DFT results

When H2 adsorbed on C-precovered Ir(111) with 3.9 C atoms per nm² (1.03 nm² cell) is calculated with rev-vdW-DF2 (remark: an adsorbed state may be short-lived; only a state on top of the layer, and a chemisorbed one may have been missed), the H-H bond length within the adsorbate is 0.75 Å. When H2 adsorbed on Al-terminated θ-CuAl2(001) precovered with 15.7 Al per nm² (1.46 nm² cell) is calculated with rev-vdW-DF2 (remark: a stray imaginary mode, so a lower structure may lie near), the H-H bond length within the adsorbate is 0.75 Å.